First-principles data

| Formula | System | Theory | Remark | Result |
|---|---|---|---|---|
| amorphous InGaZnO4 of low density (5.24 g/cm³) | O atom (bonded to 2 In and 1 Zn; 3.71 Å from the defect) at an O vacancy (charge 0; the missing O was bonded to 1 Ga and 2 Zn; nearest metals Ga at 1.4 Å, Zn at 1.6 Å, Zn at 2.4 Å, Zn at 3.2 Å and In at 3.5 Å) | LAK on r2SCAN geometries | such values missed their lab check; a learned potential made the glass | ¹⁷O QCC (C_Q) 4.52 MHz |
| OH-terminated amorphous SiO2 (4.1 OH nm⁻²) | pentakis(dimethylamido)tantalum adsorbed on a full inhibitor layer of bis(dimethylamino)dimethylsilane (bound by SiMe2(NMe2)2 + H* → SiC4H12N* + C2H7N; 2.1 per nm²), A = 1.45 nm² per cell | r2SCAN+rVV10 | not checked against measurements; one patch of a glass that a learned potential made; the slab has a lower form | adsorption energy for molecular (undissociated) adsorption, negative if favourable -0.82 eV |
| m-HfO2 (001) slab in vacuum (P21/c, 6 cation layers) | 2×1 cell, bare, doped with 2 N for O and 1 O vacancy per 53 Å² cell, dopants in the middle layers | r2SCAN on r2SCAN+rVV10 geometries | not checked against measurements | dopant solution energy referenced to NH3 (taken up) and H2O (released) 3.365 eV per N; magnitude of the dopant-induced change in the vacuum potential step across the slab 0.15 eV |
| clean Ru(0001) surface | reaction MoCl5 → MoCl4* + Cl* at a full inhibitor layer of aniline (bound by aniline → C6H6N* + ½ H2; 1.9 per nm²), 10 Pa gas pressure, 1.57 nm² cell | transition-state theory on r2SCAN+rVV10 | not checked against measurements; an unconfirmed saddle; other bonds change too; the inhibitors move aside, over an unknown barrier; with estimated vibrations | log10 of the net turnover frequency in s⁻¹ at 250 °C, neglecting competing reactions 4.1; log10 of the net turnover frequency in s⁻¹ at 400 °C, neglecting competing reactions 4.1; log10 of the net turnover frequency in s⁻¹ at 550 °C, neglecting competing reactions 4.0 |
| ZrCp(NMe2)3 adsorbed on Si(100)-(2×1), with one OH and one H on each dimer, and every OH on the same side of the row | molecularly adsorbed at 0.85 per nm² | r2SCAN+rVV10 | at best metastable, as a reacted form is lower in r2SCAN+rVV10 | total Bader charge summed over the adsorbate atoms, net of nuclear charge 0.11 e; vacuum level shift upon adsorption -0.46 eV |